Computed values

| formula | symmetry | system | functional | remark | result | lab value |
|---|---|---|---|---|---|---|
| AuBiTe2 | P3m1 | - | DFT-LDA | - | DOS near EF (about ±0.2 eV) 0.231 states/eV per atom; avg. Fermi velocity vF 4.382 10⁵ m/s | - |
| W3SnS6Se2 | No. 6 | +1% biaxial strain in the (001) plane | PBE+D3(BJ) | - | mean atomic volume 20 Å³/atom | - |
| cesium lithium zinc fluoride CsLiZnF4 | No. 123 | at 6 GPa | DFT (PBEsol) | - | calculated Eg (direct) 5.490 eV | - |
| calcite-type GaBO3 | R-3c | -1.5% uniaxial strain along [1-100] | DFT (PBEsol) | doubtful | directional harmonic mean hole mass ⟨1/mh*⟩⁻¹ 1.323 m_e | - |
| germanium dioxide | No. 12 | - | rigid-ion Morse (force field) | doubtful: it relaxed to a cell whose proportions differ from the given one's by over 8% | Hill-averaged shear modulus GH 49.56 GPa; Hill-averaged Young's modulus 127.8 GPa | GeO2 (amorphous): Young's modulus = 43.1 GPa; GeO2 (amorphous, vitreous): shear modulus = 18.1 GPa (298 K) |
| SbBN2 | No. 164 | +3% uniaxial strain along [0001] | HSE06@PBE | - | calculated energy gap 2.4 eV | - |
| KCo2In9 intermetallic | No. 191 | at 1 GPa | PET-MAD-S 1.6 (machine-learned potential) | - | wavenumber of the lowest-lying optical phonon at the Brillouin zone centre (negative if imaginary) 17.92 cm⁻¹ | - |
| niobium tantalum nitride Nb4TaN5 | No. 139 | - | MACE-MPA-0 (machine-learned potential) | - | Hill-averaged shear modulus GH 79.27 GPa; Hill-averaged Young's modulus 219.0 GPa; C11 421.2 GPa; C12 338.0 GPa; C13 200.0 GPa; C33 461.7 GPa | - |
| Ni5Al3 intermetallic | No. 65 | -1% biaxial strain in the (001) plane | DFT-LDA | doubtful: the k-mesh, or the interpolation on it, may be too coarse | DOS near EF (about ±0.2 eV) 0.460 states/eV per atom | - |
| LuFe2GeC | Cmcm | - | DFT (PBE) | - | E_f -0.4 eV/atom | - |
| vanadium manganese boride VMnB | No. 69 | - | PET-OMat-S (machine-learned potential) | without LO-TO splitting | highest phonon wavenumber at q = 0 (without LO–TO splitting) 669 cm⁻¹ | - |
| MnPtNi6 | Fm-3m | - | DFT (PBEsol) | - | mean atomic volume 11 Å³/atom | - |
| titanium platinum germanide Ti3PtGe4 | No. 6 | - | DFT (PBE) | - | E_f -0.4 eV/atom | - |
| MoAs | P63/mmc | - | PET-MAD-S 1.6 (machine-learned potential) | - | E_f -0.2 eV/atom | - |
| CoNi4Cu5 intermetallic | No. 187 | -1.5% biaxial strain in the (0001) plane | AM05 | - | net spin moment 0.2 μB/atom | - |
| Ga5As4Sb | No. 8 | +4.5% uniaxial strain along [010] | HSE06@PBE | - | calculated Eg (direct) 0.241 eV | - |
| rutile TiO2 | P42/mnm | - | GW (G₀W₀@PBE) | - | calculated Eg (direct) 3.179 eV | smallest direct gap = 3.2 eV (rutile) |
| SrCaMn2O5 | Pmmm | - | DFT (PBE) | - | DOS near EF (about ±0.2 eV) 0.124 states/eV per atom; degree of spin polarisation around EF 32.72 %; largest local magnetic moment (spin contribution) 3.111 μB | - |
| strontium mercury arsenide SrHg2As2 | No. 139 | - | DFT-LDA | doubtful: it includes the strain energy of another functional's geometry | E_f -0.4 eV/atom | - |
| VTaO4 | Cmc21 | - | DFT (PBE) | not the ground state | mean atomic volume 12 Å³/atom | - |
| Cd4SnS3Te2 | No. 107 | on the lattice of Pb4SnS3Te2 | hybrid DFT (HSE06) | - | calculated energy gap 0.0 eV | - |
| CdZnSeTe | No. 160 | - | hybrid DFT (HSE06) | - | calculated Eg (direct) 1.684 eV | - |
| tungsten molybdenum silicide W2MoSi6 | No. 21 | -1% biaxial strain in the (010) plane | DFT (PBEsol) | without LO-TO splitting | highest phonon wavenumber at q = 0 (without LO–TO splitting) 436 cm⁻¹ | - |
| lithium zinc fluoride LiZnF3 | No. 63 | at 8 GPa | MACE-MPA-0 (machine-learned potential) | - | mean atomic volume 10 Å³/atom | - |